amorphous gallium-zinc oxide (5:1 Ga:Zn), nearest metal to an H on metal at interstitial H (charge -1) / LAK ΔSCF on r2SCAN geometries (remark: not checked against measurements; a learned potential made the glass; some sites include a lasting rearrangement of the glass; most sites probably have a lower form) / 1σ of the Ga 2p CLS (N = 26 sites with Ga as that atom) 0.29 eV / 1σ of the Zn 2p CLS (N = 6 sites with Zn as that atom) 0.34 eV
am-Ga2O3, nearest metal to an H on metal at an O vacancy holding one H (charge -1; with two electrons trapped on metals) / r2SCAN ΔSCF (remark: not checked against measurements; a learned potential made the glass; some sites aren't minima in HSE06; some sites include a lasting rearrangement of the glass) / 1σ of the Ga 2p CLS (N = 24 sites with Ga as that atom) 0.29 eV
amorphous gallium-zinc oxide (2:1 Ga:Zn), nearest metal to an H on metal at an O vacancy holding one H (charge -1; with two electrons trapped on metals) / HSE06 ΔSCF on r2SCAN geometries (remark: not checked against measurements; a learned potential made the glass; some sites may ionize in a larger cell; some sites include a lasting rearrangement of the glass) / 1σ of the Ga 2p CLS (N = 20 sites with Ga as that atom) 0.39 eV